Computed values

compound & functional & remark & migration barrier of the Ge interstitial or interstitialcy (along [11-4]) [eV] \\
\hline
Ge diffusion along the Σ9 (221)[1-10] symmetric tilt grain boundary in fcc Au & r²SCAN & this method missed its lab check; may depend on the cell's width & 0.78 \\